formula, symmetry, functional, remark, computed energy band gap [eV], observed
Au1 Li4 N1, Pmma, r²SCAN, -, 0.0, -
B-tantalum pentoxide, C2/c, HSE, -, 4.7, Ta2O5 (phase not stated): band gap = 4.0 eV (approximate)
B1 Ir1 Lu1 Ni1, P1, r²SCAN, -, 0.0, -
α-calcium hydride, -, HSE, -, 4.0, -
Bi4Br3, P-31m, r2SCAN+rVV10, -, 0.0, -
In1 Pb1, P4/mmm, r²SCAN, -, 0.0, "In1 Pb1 (phase not stated): band gap = 0 eV (a metal, no gap)"
Li2Cd3SiAs4, P-42m, HSE, -, 0.9, -
O12 Rb2 Te1 W3, P31c, HSE, -, 4.1, -
Ce3 Nd2 O9, I-4m2, r²SCAN, 4f levels left out, 2.3, -
Cl6 La1 Na1 Pb1, P3, HSE, -, 5.1, -
PdHg2, P4/mmm, r²SCAN, -, 0.0, -
MgCd4Se5, I-4, HSE, -, 1.9, -